{"compound": "RbKNaSb", "space_group": "P-3m1", "system": "Bi substituting for Sb, 1 in 8", "method": "PBEsol+D3(BJ)", "remark": "doubtful: it includes the strain energy of another functional's geometry", "energy of substitution [eV]": 0.17}
{"compound": "CaRb₂Br₄", "space_group": "C2/m", "system": "Se replacing Br (next to 2 Ca), 1 out of 20", "method": "MACE-MPA-0 (machine-learned potential)", "energy of substitution [eV]": 1.82}
{"compound": "Ag₃Au₂La₃", "space_group": "P31m", "system": "Pd replacing Au, 1 out of 6", "method": "DFT-PBEsol", "energy of substitution [eV]": -0.05}
{"compound": "α-Li₃N", "system": "O replacing N, 1 out of 8", "method": "SevenNet-0 (machine-learned potential)", "energy of substitution [eV]": -3.69}
{"compound": "AlCu₄Zr", "space_group": "F-43m", "system": "Sn replacing Al, 1 out of 4", "method": "DFT (LDA)", "remark": "doubtful: it includes the strain energy of another functional's geometry", "energy of substitution [eV]": 0.79}
{"compound": "LuAuAl", "space_group": "P31m", "system": "Zn substituting for Al, 1 in 9", "method": "DFT-HSE06", "remark": "doubtful: it includes the strain energy of another functional's geometry", "energy of substitution [eV]": 0.52}
{"compound": "MoTaN", "space_group": "P4/nmm", "system": "Au replacing Mo, 1 out of 8", "method": "DFT-PBEsol", "energy of substitution [eV]": 2.19}
{"compound": "HfSi₂", "space_group": "C2/c", "system": "Ca replacing Hf, 1 out of 10", "method": "MS-PBEl", "remark": "doubtful: it includes the strain energy of another functional's geometry", "energy of substitution [eV]": 1.78}
{"compound": "A15 IrNb₃", "system": "Ta replacing Nb, 1 out of 24", "method": "DFT-HSE06", "remark": "doubtful: it includes the strain energy of another functional's geometry", "energy of substitution [eV]": -0.08}
{"compound": "Ta2Mo3CrC6", "space_group": "P3m1", "system": "B substituting for C (site 1 of 6), 1 in 24", "method": "MACE-MPA-0 (machine-learned potential)", "energy of substitution [eV]": 0.42}
{"compound": "ScZr3O", "space_group": "R-3m", "system": "Hf substituting for Zr, 1 in 21", "method": "DFT-HSE06", "remark": "doubtful: it includes the strain energy of another functional's geometry", "energy of substitution [eV]": 0.18}
{"compound": "BaLaRu2Ge2", "space_group": "P4mm", "system": "Ag substituting for Ru, 1 in 8", "method": "SOGGA", "remark": "doubtful: it includes the strain energy of another functional's geometry", "energy of substitution [eV]": 0.83}
{"compound": "high-temperature tetragonal NbPO₅", "system": "Sn replacing Nb, 1 out of 4", "method": "DFT-r2SCAN", "energy of substitution [eV]": 6.78}
{"compound": "Sr2AlNbO6", "space_group": "Fm-3m", "system": "Cu substituting for Nb, 1 in 4", "method": "DFT-HSE06", "remark": "doubtful: it includes the strain energy of another functional's geometry", "energy of substitution [eV]": 13.41}
{"compound": "ordered Hf₂BiSb₀.₅P₀.₅", "space_group": "P-3m1", "system": "Ag replacing Sb, 1 out of 4", "method": "SevenNet-0 (machine-learned potential)", "energy of substitution [eV]": 1.99}
{"compound": "Y₂MgTe₄", "space_group": "I4₁/amd", "system": "Bi replacing Te, 1 out of 16", "method": "DFT-r2SCAN", "energy of substitution [eV]": 2.63}
{"compound": "Sc₇Cl₁₂", "space_group": "R-3", "system": "In replacing Sc (6-fold site), 1 out of 14", "method": "mBEEF", "remark": "doubtful: it includes the strain energy of another functional's geometry", "energy of substitution [eV]": 1.54}
{"compound": "SnIn₂Ni₆Sb", "space_group": "P2", "system": "Pb replacing In (site 2 of 2), 1 out of 6", "method": "r2SCAN+rVV10+SOC", "remark": "doubtful: it includes the strain energy of another functional's geometry", "energy of substitution [eV]": 0.46}
{"compound": "Ti3NTe", "space_group": "Cmcm", "system": "Bi substituting for Ti (site 2 of 2), 1 in 18", "method": "optB88-vdW", "remark": "doubtful: it includes the strain energy of another functional's geometry", "energy of substitution [eV]": 3.55}
{"compound": "1T-TiSe₂", "system": "Ir replacing Ti, 1 out of 9", "method": "optB88-vdW", "remark": "doubtful: it includes the strain energy of another functional's geometry", "energy of substitution [eV]": 3.16}
{"compound": "Sc₃SiC", "space_group": "Pm-3m", "system": "Ge replacing Si, 1 out of 8", "method": "r2SCAN+rVV10", "energy of substitution [eV]": -0.37}
{"compound": "ordered Cd₀.₇₅Zn₀.₂₅S₀.₂₅Se₀.₇₅", "space_group": "Pm", "system": "Au replacing Cd (site 1 of 3), 1 out of 12", "method": "r2SCAN+D4", "energy of substitution [eV]": 2.44}
{"compound": "kawazulite (Bi₂Te₂Se)", "system": "I replacing Se, 1 out of 7", "method": "DFT (LDA)", "remark": "doubtful", "energy of substitution [eV]": 0.02}
{"compound": "eulytite (Bi₄Si₃O₁₂)", "system": "Ir replacing Si, 1 out of 6", "method": "DFT-PBEsol", "energy of substitution [eV]": 9.19}